Calculated properties

## orthorhombic gadolinium molybdenum rhenium silicide (GdMoRe3Si2) (Pnnm)
PBE+U results
unit-cell edge length a: 7.176 Å
length of lattice vector b: 15.64 Å
lattice parameter c: 4.232 Å

## BaTiO3 (Amm2), +3.6% biaxial strain in the (001) plane
rigid-ion Morse (force field) results
remark: doubtful
E_strained − E_unstrained: 33.18 meV per atom
avg. in-plane stress (+ = tension): 10.89 GPa

## cubic Mo-Hg compound MoHg6 (Fm-3m)
vdW-DF results
remark: doubtful: it includes the strain energy of another functional's geometry
E_form: 0.30 eV atom⁻¹

## monoclinic ordered ZnSe0.5Te0.5 (P2)
Stillinger-Weber (force field) results
remark: doubtful: it relaxed to a cell whose proportions differ from the given one's by over 8%
V/N: 24.3 Å3/atom

## zinc telluride (ZnTe), -3% biaxial strain in the (110) plane
SevenNet-l3i5 (machine-learned potential) results
E_strained − E_unstrained: 14.39 meV per atom
avg. in-plane stress (+ = tension): -2.631 GPa

## hexagonal niobium rhenium selenide (NbReSe4) (P-6m2)
vdW-DF-cx results
remark: doubtful: it includes the strain energy of another functional's geometry
E_form: -0.47 eV atom⁻¹

## BaSrNiWO6 (F-43m), +1.6% uniaxial strain along [001]
PBEsol results
V/N: 12.6 Å3/atom

## tetragonal lead ruthenium tin oxide (Pb2RuSnO6) (P4/mmm)
HSE06 results
magnetic moment: 0.20 Bohr magnetons per atom

## Mg3Cu5O8 (Pm)
SevenNet-0 (machine-learned potential) results
G_Hill: 19.18 GPa
Young's modulus (Voigt–Reuss–Hill average): 54.49 GPa
Poisson's ratio (Voigt–Reuss–Hill average): 0.420
isotropic aggregate VP: 5.553 km s⁻¹
aggregate shear-wave velocity VS: 2.057 km s⁻¹
elastic Debye temperature θD: 304.7 K

## hexagonal Pd3Ni3GeSi2 (P-6)
PBE results
V/N: 13.1 Å3/atom

## wurtzite GaP (P63mc)
WC results
compression modulus: 87 GPa
expt.: GaP (cubic, F-43m): bulk modulus = 89 GPa

## tetragonal Mn-Fe-Pt-Pd compound MnFe6Pt2Pd (P4mm)
PET-OMat-S (machine-learned potential) results
frequency of the lowest Γ-point optical mode (negative values denote imaginary frequencies): 53.34 cm-1